Calculated properties

According to r2SCAN, SrPt3Ge (I4mm) has a 4d-projected local density of states at the Fermi level per eV per strontium atom of 0.19, a 5d-projected local density of states at the Fermi level per eV per platinum atom of 0.17, a 4s-projected local density of states at the Fermi level per eV per germanium atom of 0.032 and a 4p-projected local density of states at the Fermi level per eV per germanium atom of 0.37.
At the r2SCAN level, PdAgAu (C2/m) shows a 450 nm reflectance of 54 %, a 550 nm reflectance of 60 %, a 633 nm reflectance of 62 % and a 650 nm reflectance of 62 %.
According to r2SCAN shifted to the HSE06 gap, SrPtSeO6 (P312) has a real part of the refractive index at 589 nm with the electric field perpendicular to c of 2.20 and a c-axis refractive index at 589 nm of 1.96.
At the r2SCAN+rVV10 level, NiPS (Pbcn) shows a ratio of bulk modulus to shear modulus of 1.45, a compressional wave velocity of 5.78 km s⁻¹, a vt of 3.46 km s⁻¹, a Debye sound velocity vD of 3.83 km s⁻¹, a Debye temperature TD of 456 K and a minimum lattice thermal conductivity κ_min of 1.1 W/(m·K).
At the HSE06 level, Cs2AuBr4 (P4/mmm) shows a size of the largest magnetic moment inside any gold atomic sphere of 0.38 μB and a size of the largest magnetic moment inside any bromine atomic sphere of 0.11 μB.
At the r2SCAN level, Li4MoO5 (P-1) shows an average Li Bader charge of 0.90 e, an average Mo Bader charge of 2.83 e and an average O Bader charge of -1.29 e.
At the r2SCAN level, NbVMn (Amm2) shows a nearest-neighbour bond length d(V–Mn) of 2.40 Å, a minimum Mn–Mn interatomic distance of 2.46 Å, a minimum V–V interatomic distance of 2.46 Å and a nearest-neighbour bond length d(Nb–V) of 2.87 Å.
At the r2SCAN level, SrPd8Zn4 (I4/mmm) shows a ⟨V_Bader⟩(Sr) of 16.6 Å^3, a ⟨V_Bader⟩(Pd) of 17.7 Å^3 and a ⟨V_Bader⟩(Zn) of 11.9 Å^3.
At the r2SCAN level, ZrFe4Ga8 (I4/mmm) shows an E_form of -0.20 eV per atom.
According to r2SCAN, V12Pt3Al (Pmmm) has a second-order elastic constant C44 of 96.7 GPa, a second-order elastic constant C55 of 96.7 GPa and a second-order elastic constant C66 of 87.0 GPa.
According to HSE06, Cs2Sc2US6 (C2/m) has a computed direct band gap of 2.57 eV.
According to r2SCAN, V2RuGa (F-43m) has a plasma energy ħω_p of 2.65 eV, a Fermi velocity vF (rms) of 3.39 ×10⁵ m/s, a ρ0λ product of 24.6 ×10⁻¹⁶ Ω m² and a spin polarization of the current of -9 %.
At the r2SCAN+rVV10 level, C11H5F4NO (P-1) shows a computed band gap of 2.73 eV.
At the r2SCAN+U level, Tl3Mn2VF9 (P-3m1) shows an effective mass of electrons of 0.47 m_0.
According to r2SCAN+rVV10, C8H9IO2 (Cmc21) has a K0 of 11 GPa.
According to r2SCAN+rVV10, RbPbCuS2 (P2/c) has a computed band gap of 1.15 eV.
According to r2SCAN, KZn(BH4)Cl2 (P21/m) has an electron effective mass for density of states calculations of 0.64 m_0, a Nc at 300 K of 1.3e+19 cm⁻³, an energy offset of the second conduction band from the first of 0.30 eV, a mh* of 5.0 m_0, a valence band DOS mass of 8.8 m_0 and an effective density of states at the valence band edge at 300 K of 6.6e+20 cm⁻³.
At the r2SCAN level, VIrB3 (Cmcm) shows a minimum B–B interatomic distance of 1.72 Å, a nearest-neighbour bond length d(Ir–B) of 2.15 Å and a nearest-neighbour bond length d(V–B) of 2.32 Å.
At the r2SCAN level, Hf5Ge2Si2 (Cmce) shows an interband contribution to ε2 at 3 eV of 13 and an interband contribution to ε2 at 5 eV of 10.
According to r2SCAN, BaTiV2O8 (C2/m) has a nearest-neighbour bond length d(V–O) of 1.66 Å, a nearest-neighbour bond length d(Ti–O) of 1.92 Å and a nearest-neighbour bond length d(Ba–O) of 2.74 Å.
According to r2SCAN+rVV10, KYCuS3 (P21/m) has a L* value of 42, a CIELAB a* of 7, a b* of -2 and a metric chroma C*ab of 7.
According to r2SCAN + spin-orbit coupling, Pt(NH3)2(OH)2Cl2 (P21/m) has an energy separation of the spin-split valence bands of 0.00 meV, a spin-splitting coefficient αVB of 0.00 eV Å, a conduction-band spin splitting of 0.00 meV and a spin-splitting strength α in the conduction band of 0.00 eV Å.
According to r2SCAN+U, MnSeO3 (P21/c) has a nearest-neighbour bond length d(Se–O) of 1.68 Å and a nearest-neighbour bond length d(Mn–O) of 2.10 Å.
At the r2SCAN level, calciolangbeinite (K2Ca2(SO4)3) (P212121) shows a nearest-neighbour bond length d(S–O) of 1.47 Å, a nearest-neighbour bond length d(Ca–O) of 2.30 Å and a nearest-neighbour bond length d(K–O) of 2.71 Å.